Calculated properties

r2SCAN+rVV10 predicts that γ-PdCl₂ has an electrons per atom (filled shells, Pd 4d) of 8.8, a band centre from the valence band top (filled shells, Pd 4d) of -2.02 eV, an electrons per atom (filled shells, Cl 3p) of 5.3 and a band centre from the valence band top (filled shells, Cl 3p) of -3.39 eV.
r2SCAN+rVV10 predicts that MgCeK₂Se₄ (space group P2/m) has an electrons per atom (filled shells, K 3p) of 6.0, a band centre from the valence band top (filled shells, K 3p) of -13.01 eV, an electrons per atom (filled shells, Ce 5d) of 2.1, an electrons per atom (filled shells, Ce 4f) of 1.0, a band centre from the valence band top (filled shells, Ce 4f) of -0.58 eV and an electrons per atom (filled shells, Se 4p) of 4.9.
r2SCAN gives GaIr₆Fe₅ (space group Cmmm) an electrons per atom (filled shells, Fe 3d) of 6.4, a band centre from the Fermi level (filled shells, Fe 3d) of -4.33 eV, an electrons per atom (filled shells, Ir 5d) of 8.1, a band centre from the Fermi level (filled shells, Ir 5d) of -3.81 eV, an electrons per atom (filled shells, Ga 4s) of 1.2 and a band centre from the Fermi level (filled shells, Ga 4s) of -8.57 eV.
r2SCAN+rVV10 gives C10H24Cl4CuN4S2 (space group P-1) an electrons per atom (filled shells, C 2p) of 2.9, a band centre from the valence band top (filled shells, C 2p) of -4.87 eV, an electrons per atom (filled shells, S 3p) of 3.8, a band centre from the valence band top (filled shells, S 3p) of -3.09 eV, an electrons per atom (filled shells, Cl 3p) of 5.6 and a band centre from the valence band top (filled shells, Cl 3p) of -1.75 eV.